Computed values

Within GGA-PBE, ordered W₀.₂₅Mo₀.₇₅(0001) in R3̄m (3.6 Å film) is found to have a near-Fermi-level density of states (DOS, window half-width ≈ 0.2 eV) of 1.455 states/eV per atom.

Within LDA, boron replacing silicon (site 4 of 5) in Ge₇Si₅ in P3m1 (1 in 15) (remark: doubtful: it includes the strain energy of another functional's geometry) is found to have a substitution energy of 0.80 eV.

Within TPSS, SnGeSi14 in Amm2 is found to have a hole eff. mass (directional harmonic avg.) of 0.217 mₑ.

Within LDA+SOC, NbWAl6 in P4/mmm is found to have a near-Fermi-level density of states (DOS, window half-width ≈ 0.4 eV) of 0.445 states/eV per atom.

ZrRbCsF₆ in P3m1 was studied in HSE06, where its calculated E_gap equals 9.31 eV.

In substituting for V (next to 3 Se and 3 Te) in V2S2SeTe in P3m1 (25% In) was studied in PBE+D3(BJ), where its near-Fermi-level density of states (DOS, window half-width ≈ 0.4 eV) equals 0.594 states/eV per atom, its spin polarization P close to the Fermi level equals -15.30 %, its net μ_spin per cell equals 2.276 Bohr magnetons and its maximum site-projected spin moment equals 0.764 Bohr magnetons.

Within GGA-PBE, Ga₄Al₄SrBa in C2/m is found to have a V/N of 22.4 Å3/atom.

AgAuNi₂(010) in C2/m (6.9 Å film) was studied in GGA-PBE, where its mean nearest-neighbour distance equals 2.552 angstrom, its vertical distance between the film's topmost and bottommost nuclei equals 5.758 angstrom and its minimum interatomic distance equals 2.403 angstrom.